Calculated properties

* loss of neutral SiH<sub>3</sub> from Al(SiH<sub>3</sub>)Cl⁻ to form AlCl⁻ in the gas phase: ωB97M-V//ωB97X-D3(BJ) (remark: not checked against measurements) 0 K dissociation energy 2.82 eV
* gas-phase dissociation Al(nPr)Cl⁺ → AlCl + nPr⁺ (rearranged): ωB97M-V//ωB97X-D3(BJ) (remark: not checked against measurements) 0 K dissociation energy 1.79 eV
* YO(OH)⁺ → Y(OH)⁺ + O (gas phase): ωB97M-V//ωB97X-D3(BJ) (remark: not checked against measurements) 0 K dissociation energy 4.21 eV
* gas-phase release of a singly charged chlorine cation from SiCl<sub>2</sub>(PH<sub>3</sub>)⁺ to form SiCl(PH<sub>3</sub>): ωB97M-V//ωB97X-D3(BJ) (remark: not checked against measurements) 0 K dissociation energy 9.29 eV
* gas-phase release of a singly charged chlorine cation from SnF<sub>2</sub>Cl<sub>2</sub>⁺ to form SnF<sub>2</sub>Cl: ωB97M-V//ωB97X-D3(BJ) (remark: not checked against measurements) 0 K dissociation energy 4.58 eV
* the gas-phase dissociation GeMe(NH2)⁻ → GeMe + NH2⁻: ωB97M-V//ωB97X-D3(BJ) (remark: not checked against measurements; more diffuse functions might bind the anion more; the ion is at best metastable) 0 K dissociation energy 3.00 eV
* SiBr<sub>2</sub>I⁺ → SiBr<sub>2</sub>⁺ + I (gas phase): ωB97M-V//ωB97X-D3(BJ) (remark: not checked against measurements) 0 K dissociation energy 3.10 eV
* GeH(SiH<sub>3</sub>)⁻(g) → GeH(g) + SiH<sub>3</sub>⁻(g): ωB97M-V//ωB97X-D3(BJ) (remark: not checked against measurements) 0 K dissociation energy 2.51 eV
* gas-phase dissociation TaCl4(SMe)⁻ → TaCl4⁻ + SMe: ωB97M-V//ωB97X-D3(BJ) (remark: not checked against measurements; a ground state's spin is unsure) 0 K dissociation energy 3.30 eV
* HC<sub>3</sub>N⁻(g) → NCC(g) + CH⁻(g), parent molecule: cyanoacetylene: ωB97M-V//ωB97X-D3(BJ) (remark: not checked against measurements) 0 K dissociation energy 8.05 eV
* gas-phase dissociation AlCl(OiPr)⁺ (rearranged) → Al(OiPr)⁺ + Cl: ωB97M-V//ωB97X-D3(BJ) (remark: not checked against measurements) 0 K dissociation energy 4.55 eV
* gas-phase dissociation MoCl5(NHMe)⁻ → MoCl4(NHMe)⁻ + Cl: ωB97M-V//ωB97X-D3(BJ) (remark: not checked against measurements; far from the other functionals) 0 K dissociation energy 1.73 eV